Calculated properties

Compound; System; Functional; Remark; Change in standard Gibbs free energy at 25 °C [kJ/mol]
aqueous conversion of [TiO(C2H3O2)2(H2O)2] (distorted pentagonal bipyramidal, singlet, ligand bound by 4 carboxyl O) to [Ti(C2H3O2)2(OH)2] (octahedral, singlet, ligand bound by 4 carboxyl O); "balanced by liquid water; ligand, in any protonation state: acetate"; PBE0-D3(BJ)/SMD//B3LYP-D4 with no outer waters; not checked against measurements; -2.9
aqueous conversion of [In(C2H3O2)(OH)(H2O)4]⁺ (octahedral, singlet, ligand bound by 1 carboxyl O) to [In(C2H3O2)(OH)(H2O)3]⁺ (octahedral, singlet, ligand bound by 2 carboxyl O); "balanced by liquid water; ligand, in any protonation state: acetate"; ωB97M-V/SMD//B3LYP-D4 with no outer waters; not checked against measurements; -5.4
the aqueous conversion of [AsO2(C2H3O2)(OH)]⁻ (distorted tetrahedral, singlet, ligand bound by 1 carboxyl O) to [AsO(C2H3O2)(OH)3]⁻ (trigonal bipyramidal, singlet, ligand bound by 1 carboxyl O); "balanced by liquid water; ligand, in any protonation state: acetate"; PBE0-D3(BJ)/SMD//B3LYP-D4 with no outer waters; not checked against measurements; 5.7
aqueous conversion of [B(C4H4O6)(OH)2]⁻ (tetrahedral, singlet, ligand bound by 1 alcohol O and 1 carboxyl O, protonated at alcohol O and carboxyl O) to [B(C4H3O6)(OH)]⁻ (trigonal planar, singlet, ligand bound by 2 alcohol O, protonated at carboxyl O); "balanced by liquid water; ligand, in any protonation state: L-tartrate"; PBE0-D3(BJ)/SMD//B3LYP-D4 with no outer waters; not checked against measurements; -4.0
aqueous conversion of [Sr(NH2OH)(H2O)7]²⁺ (dodecahedral, singlet, ligand bound by 1 amine N, protonated at O on N) to [Sr(NH2OH)(H2O)6]²⁺ (capped octahedral, singlet, ligand bound by 1 amine N, protonated at O on N); "balanced by liquid water; ligand, in any protonation state: hydroxylamine"; PBE0-D3(BJ)/SMD//B3LYP-D4 with no outer waters; not checked against measurements; 15.6
the aqueous conversion of [Cr(C4H4O6)(H2O)4]⁺ (octahedral, quartet, ligand bound by 1 alcohol O and 1 carboxyl O, protonated at alcohol O and carboxyl O) to [Cr(C4H4O6)(H2O)3]⁺ (octahedral, quartet, ligand bound by 1 alcohol OH and 2 carboxyl O, protonated at alcohol O and coordinated alcohol O); "balanced by liquid water; ligand, in any protonation state: L-tartrate"; ωB97M-V/SMD//B3LYP-D4 with no outer waters; not checked against measurements; 2.8
the aqueous conversion of [Ni(C5H7O2)(OH)(H2O)3] (octahedral, triplet, ligand bound by 2 carbonyl O) to [Ni(C5H7O2)(OH)(H2O)2] (square pyramidal, triplet, ligand bound by 2 carbonyl O); "balanced by liquid water; ligand, in any protonation state: acetylacetonate"; LC-ωPBE-D3(BJ)/SMD//B3LYP-D4 with no outer waters; not checked against measurements; -1.0
aqueous conversion of [Co(C2H5O7P2)(H2O)4]⁻ (octahedral, quartet, ligand bound by 2 phosphoryl O, protonated at alcohol O and phosphoryl O) to [Co(C2H5O7P2)(H2O)3]⁻ (octahedral, quartet, ligand bound by 3 phosphoryl O, protonated at alcohol O and phosphoryl O); "balanced by liquid water; ligand, in any protonation state: 1-hydroxyethane-1,1-diphosphonate"; ωB97M-V/SMD//B3LYP-D4 with no outer waters; not checked against measurements; 5.7
aqueous conversion of [Al(C2H5NO2)(OH)(H2O)4]²⁺ (octahedral, singlet, ligand bound by 1 carboxyl O, protonated at amine N) to [Al(C2H4NO2)(H2O)4]²⁺ (octahedral, singlet, ligand bound by 1 amine N and 1 carboxyl O); "balanced by liquid water; ligand, in any protonation state: glycinate"; ωB97M-V/SMD//B3LYP-D4 with 12 explicit outer waters and a learned potential's vibrations; "not checked against measurements; unsure by about 10 kJ/mol"; 2.0
aqueous conversion of [WO2F2(H2O)2] (distorted octahedral, singlet) to [WOF2(OH)2(H2O)] (octahedral, singlet); equation balanced using liquid H2O; ωB97M-V/SMD//B3LYP-D4 with no outer waters; not checked against measurements; 4.7
aqueous conversion of [VO2(H2PO4)(H2O)3] (octahedral, singlet, ligand bound by 1 phosphoryl O, protonated at phosphoryl O ×2) to [VO2(H2PO4)(H2O)2] (trigonal bipyramidal, singlet, ligand bound by 1 phosphoryl O, protonated at phosphoryl O ×2); "balanced by liquid water; ligand, in any protonation state: phosphate"; ωB97M-V/SMD//B3LYP-D4 with 12 explicit outer waters and a learned potential's vibrations; "not checked against measurements; unsure by about 10 kJ/mol"; 9.0
aqueous conversion of [Bi(NH3)2(H2O)6]³⁺ (dodecahedral, singlet) to [Bi(NH3)2(H2O)5]³⁺ (pentagonal bipyramidal, singlet); equation balanced using liquid H2O; ωB97M-V/SMD//B3LYP-D4 with no outer waters; not checked against measurements; -2.9
the aqueous conversion of [Co(C2H7NO)(OH)(H2O)3]⁺ (octahedral, quartet, ligand bound by 1 alcohol OH and 1 amine N, protonated at coordinated alcohol O) to [Co(C2H7NO)(OH)(H2O)4]⁺ (octahedral, quartet, ligand bound by 1 amine N, protonated at alcohol O); "balanced by liquid water; ligand, in any protonation state: ethanolamine"; ωB97M-V/SMD//B3LYP-D4 with no outer waters; not checked against measurements; 9.4
aqueous conversion of [Ce(C2H4O2)(OH)(H2O)7]³⁺ (capped square antiprismatic, singlet, ligand bound by 1 carboxyl O, protonated at carboxyl O) to [Ce(C2H4O2)(OH)(H2O)6]³⁺ (square antiprismatic, singlet, ligand bound by 1 carboxyl O, protonated at carboxyl O); "balanced by liquid water; ligand, in any protonation state: acetate"; r2SCAN-D4/SMD//B3LYP-D4 with no outer waters; not checked against measurements; 10.1
aqueous conversion of [Cu(SO4)(H2O)3]⁻ (roughly tetrahedral, singlet, ligand bound by 1 sulfuryl O) to [Cu(SO4)(H2O)]⁻ (linear, singlet, ligand bound by 1 sulfuryl O); "balanced by liquid water; ligand, in any protonation state: sulfate"; r2SCAN-D4/SMD//B3LYP-D4 with no outer waters; not checked against measurements; 1.0
the aqueous conversion of [Cu(HO2)(H2O)4]⁺ (square pyramidal, doublet, ligand bound by 1 O, protonated at O) to [Cu(HO2)(H2O)5]⁺ (octahedral, doublet, ligand bound by 1 O, protonated at O); "balanced by liquid water; ligand, in any protonation state: peroxide"; r2SCAN-D4/SMD//B3LYP-D4 with no outer waters; not checked against measurements; 6.0
aqueous conversion of C2H6O7P2²⁻ (singlet, protonated at alcohol O and phosphoryl O ×2) to C2H6O7P2²⁻ (singlet, closed by a hydrogen bond from an acidic OH to another of its oxygens, protonated at alcohol O and phosphoryl O ×2); ligand, in any protonation state: 1-hydroxyethane-1,1-diphosphonate; PBE0-D3(BJ)/SMD//B3LYP-D4 with no outer waters; not checked against measurements; -21.4
aqueous conversion of [B(C6H4O2)(OH)2]⁻ (tetrahedral, singlet, ligand bound by 2 phenolic O) to [B(C6H5O2)(OH)3]⁻ (tetrahedral, singlet, ligand bound by 1 phenolic O, protonated at phenolic O); "balanced by liquid water; ligand, in any protonation state: catecholate"; PBE0-D3(BJ)/SMD//B3LYP-D4 with no outer waters; not checked against measurements; 30.9
aqueous conversion of [Mn(C3H4N2)(H2O)5]²⁺ (octahedral, sextet, ligand bound by 1 ring N, protonated at ring N) to [Mn(C3H4N2)(H2O)6]²⁺ (pentagonal bipyramidal, sextet, ligand bound by 1 ring N, protonated at ring N); "balanced by liquid water; ligand, in any protonation state: imidazole"; LC-ωPBE-D3(BJ)/SMD//B3LYP-D4 with no outer waters; not checked against measurements; 20.4
aqueous conversion of [Hf(C2H5NO2)(OH)2(H2O)3]²⁺ (pentagonal bipyramidal, singlet, ligand bound by 2 carboxyl O, protonated at amine N) to [Hf(C2H5NO2)(OH)2(H2O)5]²⁺ (dodecahedral, singlet, ligand bound by 1 carboxyl O, protonated at amine N); "balanced by liquid water; ligand, in any protonation state: glycinate"; ωB97M-V/SMD//B3LYP-D4 with 12 explicit outer waters and a learned potential's vibrations; "not checked against measurements; unsure by about 10 kJ/mol"; 23.0
aqueous conversion of [Zr(H2O)8]⁴⁺ (square antiprismatic, singlet) to [Zr(H2O)9]⁴⁺ (tricapped trigonal prismatic, singlet); equation balanced using liquid H2O; ωB97M-V/SMD//B3LYP-D4 with no outer waters; not checked against measurements; 27.7
the aqueous conversion of [WO(C2O4)(OH)2(H2O)] (distorted octahedral, singlet, ligand bound by 2 carboxyl O) to [WO(C2O4)(OH)2] (square pyramidal, singlet, ligand bound by 2 carboxyl O); "balanced by liquid water; ligand, in any protonation state: oxalate"; LC-ωPBE-D3(BJ)/SMD//B3LYP-D4 with no outer waters; not checked against measurements; 22.7
aqueous conversion of [Ta(O2)2(OH)2(H2O)]⁻ (distorted pentagonal bipyramidal, singlet, ligand bound by 4 O) to [Ta(O2)2(OH)2]⁻ (trigonal prismatic, singlet, ligand bound by 4 O); "balanced by liquid water; ligand, in any protonation state: peroxide"; PBE0-D3(BJ)/SMD//B3LYP-D4 with no outer waters; not checked against measurements; 1.1
the aqueous conversion of [ZrCl(H2O)7]³⁺ (dodecahedral, singlet) to [ZrCl(H2O)6]³⁺ (capped trigonal prismatic, singlet); balanced by liquid water; LC-ωPBE-D3(BJ)/SMD//B3LYP-D4 with no outer waters; not checked against measurements; 8.2
aqueous conversion of [Ga(C3H2O4)(OH)(H2O)3] (octahedral, singlet, ligand bound by 2 carboxyl O) to [Ga(C3H2O4)(OH)(H2O)2] (trigonal bipyramidal, singlet, ligand bound by 2 carboxyl O); "balanced by liquid water; ligand, in any protonation state: malonate"; LC-ωPBE-D3(BJ)/SMD//B3LYP-D4 with no outer waters; not checked against measurements; -0.9
the aqueous conversion of [Ta(H3SiO4)(OH)4(H2O)] (distorted octahedral, singlet, ligand bound by 1 O, protonated at O ×3) to [Ta(H3SiO4)(OH)4] (trigonal bipyramidal, singlet, ligand bound by 1 O, protonated at O ×3); "balanced by liquid water; ligand, in any protonation state: silicate"; LC-ωPBE-D3(BJ)/SMD//B3LYP-D4 with no outer waters; not checked against measurements; 16.8
aqueous conversion of [Co(CH5N)(H2O)5]²⁺ (octahedral, quartet, ligand bound by 1 amine N) to [Co(CH5N)(H2O)4]²⁺ (trigonal bipyramidal, quartet, ligand bound by 1 amine N); "balanced by liquid water; ligand, in any protonation state: methylamine"; PBE0-D3(BJ)/SMD//B3LYP-D4 with no outer waters; not checked against measurements; 17.9
aqueous conversion of [WO(H2PO4)2(OH)2(H2O)] (octahedral, singlet, ligand bound by 2 phosphoryl O, protonated at phosphoryl O ×4) to [WO2(H2PO4)(H3PO4)(OH)(H2O)] (octahedral, singlet, ligand bound by 2 phosphoryl O, protonated at phosphoryl O ×5); "balanced by liquid water; ligand, in any protonation state: phosphate"; ωB97M-V/SMD//B3LYP-D4 with 12 explicit outer waters and a learned potential's vibrations; "not checked against measurements; unsure by about 10 kJ/mol"; 13.0
aqueous conversion of [SbF2(OH)(H2O)2] (distorted square pyramidal, singlet) to [SbF2(OH)] (trigonal pyramidal, singlet); equation balanced using liquid H2O; PBE0-D3(BJ)/SMD//B3LYP-D4 with no outer waters; not checked against measurements; -17.9
aqueous conversion of [Zr(NO3)(OH)(H2O)5]²⁺ (dodecahedral, singlet, ligand bound by 2 O) to [Zr(NO3)(OH)(H2O)6]²⁺ (dodecahedral, singlet, ligand bound by 1 O); "balanced by liquid water; ligand, in any protonation state: nitrate"; PBE0-D3(BJ)/SMD//B3LYP-D4 with no outer waters; not checked against measurements; 16.1
aqueous conversion of [SnCl2(OH)]⁻ (trigonal pyramidal, singlet) to [SnCl2(OH)(H2O)]⁻ (seesaw, singlet); equation balanced using liquid H2O; ωB97M-V/SMD//B3LYP-D4 with no outer waters; not checked against measurements; 33.4
the aqueous conversion of [CoF4(H2O)2]⁻ (octahedral, singlet) to [CoF4(H2O)2]⁻ (octahedral, quintet); -; LC-ωPBE-D3(BJ)/SMD//B3LYP-D4 with no outer waters; not checked against measurements; -22.7